DFT results

HSE06 run on S3 Sn4 Te1 (#31) finished: calculated band gap = 0.8 eV
PBEsol run on Al2 C3 Hf5 (#166) finished: crystallographic density Dx = 10.53 g/cm3, formation energy with respect to competing phases = 3 meV atom⁻¹, N(EF) = 0.26 per eV per atom
r²SCAN run on C1 Ga2 Ta4 (#55) finished: calculated band gap = 0.0 eV
r²SCAN+rVV10 run on Al2 K7 Sb5 (#11) finished: crystallographic density Dx = 3.33 g/cm3, formation energy with respect to competing phases = -1 meV atom⁻¹, crystal binding energy relative to isolated atoms = 2.56 eV atom⁻¹
r²SCAN0 run on Ba15 Cu1 Hf16 O48 (#107) (remark: the magnetic order is undecided) finished: max. atomic moment = 0.73 μ_B, volume magnetization μ0M = 0.01 T
r²SCAN+U+rVV10 run on Mg1 O4 Sc2 (#227) finished: net spin moment = 0.0 Bohr magnetons per atom
r²SCAN run on Ca2Bi2Se5 (P-3m1) finished: net spin moment = 0.0 Bohr magnetons per atom
r²SCAN+rVV10 run on As16 In15 Mo1 (#42) finished: ΔHf = -0.3 eV atom⁻¹
r²SCAN run on Ga1 La12 Ni6 (#204) finished: ΔHf = -0.3 eV atom⁻¹
r²SCAN run on RaCa7Zr12O32 (Cm) finished: net spin moment = 0.0 Bohr magnetons per atom
RPBE run on Zr2AlC MAX phase (#194), compare: mixture finished: Eg (RPBE) = 0.00 eV
r²SCAN+rVV10 run on S2 Tb2 Te1(011) (#71) (remark: 4f levels left out) finished: electron affinity χ from a semilocal functional = 3.74 eV, semilocal IP = 5.81 eV